Compound & Space group & Functional & Result \\
\hline
B1 Ga3 Ti2 & Imm2 & PET-OMat-S (machine-learned potential) & V/N 14.4 Å3/atom \\
Be1 O3 Zn2 & Cmc2$_{1}$ & r2SCAN & mean separation ⟨d⟩ between zinc and its 4 closest neighbors 1.974 Å \\